Simulation summary

We ran one-shot HSE06 on r2SCAN+rVV10 orbitals and geometries on a free-standing (001) film of 6 cation layers cut from polar orthorhombic (Pca21) Hf0.5Zr0.5O2 (polar axis c, Hf and Zr in alternate planes, with 2 NH3 taken up on each face per 26 Å² cell, faces named by its polarization as cut) (remark: not checked against measurements; the film left that phase as it relaxed, and what it became depends on the search; sensitive to the arrangement of H; the k-mesh can miss a band edge) and found that its IE (positive polar face) is 5.09 eV and its ionization potential of the negatively polarized surface is 5.10 eV.
We ran r2SCAN+rVV10 on a free-standing (11$\bar{2}$0) film of 8 cation layers cut from hexagonal (P-3m1) La$_{2}$O$_{3}$ (planes indexed using lattice constants 3.9, 3.9, 6.1 Å, after adsorption of 2 H$_{2}$O on each face of the 41 Å² cell) (remark: not checked against measurements; sensitive to the arrangement of H; the k-mesh can miss a band edge) and found that its ionization energy averaged over both surfaces is 4.88 eV, its electron affinity averaged over both surfaces is 0.89 eV and its calculated VBM–CBM gap (counting any surface states) is 4.0 eV.